{"formula": "Si(OH)3-SbH2 dissolved in water", "case": "unreacted, with the bond to be attacked shown as a dash", "xc": "ωB97M-V/SMD//B3LYP-D4", "Wiberg bond index of the Si–Sb bond to the leaving group": 0.91, "partial charge on the central Si from IAO population analysis [e]": 1.55, "charge of the departing Sb atom in the intrinsic atomic orbital basis [e]": 0.13, "HOMO level [eV]": -8.813, "orbital energy of the possibly diffuse LUMO [eV]": 0.687}
{"formula": "N2H4 adsorbed on Mo(321) precovered with 1.8 acac per nm²", "case": "1.67 nm² cell, acac: acetylacetonate", "xc": "rev-vdW-DF2", "remark": "the layer has a lower arrangement that the search missed", "net atoms-in-molecules (AIM) charge of the adsorbate [e]": 0.04, "work function shift upon adsorption [eV]": -0.41, "maximum harmonic vibrational wavenumber of the adsorbate [cm⁻¹]": 3378}
{"formula": "gas-phase abstraction Al(CH3CH(CH3)O)(CH3)2 + NH2 → Al(CH3CH(CH3)O)(CH2)(CH3) + NH3", "xc": "ωB97X-D3(BJ)", "entropy of the doublet transition state relative to the separated reactants at 298 K and 1 bar [J/(mol K)]": -169.6, "ΔZPVE from the separated reactants to the doublet TS [kJ mol⁻¹]": 2.4}
{"formula": "clean Rh(111)", "case": "band of the up-and-down vibration of H bonded to three Rh (one mode per cell) at the reacting site before the step F* + H* → HF (earlier: HF dissociates at a bond to H), 1.0 nm² supercell", "xc": "rev-vdW-DF2", "remark": "not checked against measurements", "infrared intensity I_⊥ (per cell, field perpendicular to the surface plane) [km/mol]": 0.1}
{"formula": "3C-gallium phosphide", "case": "substitutional Cu impurity at the Ga site (Cu(Ga)), charge -1, spin 1/2, about C1 symmetry, nucleus: Cu with 4 P at 2.29 to 2.30 Å, part of the defect and with the most spin", "xc": "DD-PBE0 on HSE06 geometries", "remark": "transition-metal guests' couplings missed their lab check; the orbital term is left out, and may be large", "⁶³Cu anisotropic hyperfine constant b (A∥ = a + 2b) [MHz]": -75.5}
{"formula": "GaN(0001), with OH on three in four of the top Ga atoms and H2O on the rest", "case": "reaction O-H* + AlMe3 → O-AlMe2* + CH4 (first ligand exchange), 1.05 nm² cell", "xc": "transition-state theory on rev-vdW-DF2//r2SCAN+rVV10", "remark": "r2SCAN+rVV10 missed its lab check on barriers; other bonds change too; the polar slab has an unscreened field", "log10[k(100 °C)/s⁻¹], starting from the adsorbed state": 9.2, "log10[k(200 °C)/s⁻¹], starting from the adsorbed state": 10.0, "log10[k(300 °C)/s⁻¹], starting from the adsorbed state": 10.5, "log10[k(400 °C)/s⁻¹], starting from the adsorbed state": 10.9}
{"formula": "hydroxyl-terminated α-Al2O3(0001) at a bridging OH coverage of 15.3 nm⁻²", "case": "C atom (in C4H10O2Sb; bonded to 3 H and C; one of 2 alike) of the adsorbed product of the step O-H* + Sb(OEt)3 → O-Sb(OEt)2* + EtOH, coverage = 0.73/nm2", "xc": "r2SCAN ΔSCF on r2SCAN+rVV10 geometries", "remark": "not checked against measurements; the product may have lower forms", "initial-state part of the C 1s shift (relative to C bonded to 3 H and C in gaseous Sb(OEt)3) [eV]": -0.42}
{"formula": "Ba-doped SrTiO3 perovskite (4 Ba replacing Sr per 8 f.u.)", "case": "one quasi-random cell, (111) film at 0% biaxial strain, space group Cc", "xc": "r2SCAN+rVV10", "remark": "not checked against measurements; for one orientation of the dopants", "largest oxygen shift from the ideal position [Å]": 0.06}